First-principles data

[DFT (r2SCAN)] SrAlSi (space group P-6m2), (0001) surface: surface energy γ = 0.9 J/m²
[DFT (r2SCAN)] Lu3Zr4Pd4 (space group I4/mmm, #139), (001) slab: surface energy γ = 1.1 J/m²
[DFT (r2SCAN)] KNbO2 (space group R-3m, #166), (01-12) slab (remark: perhaps lowered by a distortion): surface energy γ = 0.4 J/m²
[DFT (r2SCAN)] NaBiS2 (space group Fd-3m, #227), (210) slab: surface energy γ = 0.4 J/m²
[DFT (r2SCAN)] Mg5Ag4Ga2 (space group Pbam, #55), (120) slab: surface energy γ = 0.9 J/m²
[DFT (PBEsol)] Zr3Ir3GaSi2 (space group P-62m, #189), (10-10) slab: surface energy γ = 2.5 J/m²
[DFT (r2SCAN)] double perovskite Ca2GaTaO6, (012) slab: surface energy γ = 1.6 J/m²
[DFT (r2SCAN)] Ca24Mg7PtO32 (space group C2/m, #12), (010) slab: surface energy γ = 0.8 J/m²
[DFT (r2SCAN)] V32N3 (space group P2/m, #10), (102) slab: surface energy γ = 2.7 J/m²
[r²SCAN+rVV10] 2H-WSeS, (10-13) slab (remark: may be polar): surface energy γ = 1.3 J/m²
[r²SCAN+rVV10] Mg2PdGeO6 (space group R3, #146), (0001) slab: surface energy γ = 1.2 J/m²
[r²SCAN+rVV10] Ba4As2Te (space group I-42d, #122), (310) slab: surface energy γ = 0.7 J/m²
[r²SCAN+rVV10] CsNb3O6 (space group Cm, #8), (001) slab (remark: may be polar): surface energy γ = 0.6 J/m²
[DFT (r2SCAN)] Li3BiZn2O6 (space group C2/m, #12), (110) slab: surface energy γ = 0.9 J/m²
[DFT (r2SCAN)] CoNi2B (space group Pnma, #62), (021) slab: surface energy γ = 2.5 J/m²
[r²SCAN+rVV10] MgCd2BeS4 (space group I-4), (103) surface: surface energy γ = 0.8 J/m²
[r²SCAN+rVV10] CdInF3 (space group P4/nmm, #129), (103) slab: surface energy γ = 0.4 J/m²
[DFT (r2SCAN)] Zn4GeS6 (space group Cc, #9), (201) slab: surface energy γ = 0.3 J/m²
[DFT (r2SCAN)] BaPbHf2O6 (space group Fm-3m, #225), (100) slab: surface energy γ = 1.1 J/m²
[DFT (r2SCAN)] TiPd2 (space group I4/mmm, #139), (103) slab: surface energy γ = 1.9 J/m²
[DFT (r2SCAN)] In5Ga2AlAs8 (space group I-4m2, #119), (001) slab: surface energy γ = 0.8 J/m²
[vdW-DF-cx] Nb9Se16 (space group P-3m1, #164), (0001) slab: surface energy γ = 0.2 J/m²
[DFT (r2SCAN)] magnesiochromite (MgCr2O4), (331) slab: surface energy γ = 2.2 J/m²
[r²SCAN+rVV10] NaAlSnP2 (space group R3m, #160), (01-12) slab (remark: may be polar): surface energy γ = 0.8 J/m²